bare Mo(110) versus amorphous Si3N4 with 4.3 NH2 and 4.3 NH per nm², initial uptake of MoCl5 after the inhibitor 2,2,6,6-tetramethyl-3,5-heptanedione (enol) (100 Pa; a layer with a one-molecule gap in each cell wherever it stays), precursor at 10 Pa
functional: transition-state theory on optB88-vdW//r²SCAN+rVV10 (no better than guessing on published processes)
remark: r2SCAN+rVV10 missed its lab check on sticking probabilities; first steps on ideal surfaces, not a film's selectivity; one patch of a glass that a learned potential made; the slab has a lower form; this approach missed its lab check on selectivity; uptake on Mo(110) may be too high; uptake on Si3N4 may be too high
log10 of the uptake rate on Mo(110) over that on Si3N4 (250 °C): 0.0
log10 of the uptake rate on Mo(110) over that on Si3N4 (400 °C): 0.0
log10 of the uptake rate on Mo(110) over that on Si3N4 (550 °C): 0.2